First-principles data

GaAlAsSb (space group P3m1)
functional: DFT-LDA
direction-averaged hole mass m_h (harmonic mean): 0.139 m_e

Cs2TaSCl5 (space group I4mm)
functional: r2SCAN meta-GGA
direction-averaged hole mass m_h (harmonic mean): 2.124 m_e

Sc7GaN8 (space group P4/mmm)
functional: r2SCAN meta-GGA
direction-averaged hole mass m_h (harmonic mean): 0.363 m_e

Sc3InAl2N6 (space group P-3m1)
functional: TASK
direction-averaged hole mass m_h (harmonic mean): 0.666 m_e

CsNaMgO2 (space group C2/c)
functional: r2SCAN meta-GGA
remark: doubtful
direction-averaged hole mass m_h (harmonic mean): 3.258 m_e

Ga4NAs2Sb (space group I-42m)
functional: DFT (PBEsol)
remark: doubtful: the gap is so narrow that the bands may be inverted
direction-averaged hole mass m_h (harmonic mean): 0.564 m_e

RbHgScF6 (space group P312)
functional: r2SCAN meta-GGA
remark: doubtful
direction-averaged hole mass m_h (harmonic mean): 6.878 m_e

Li2SrTe2 (space group P-3m1)
functional: WC
direction-averaged hole mass m_h (harmonic mean): 0.404 m_e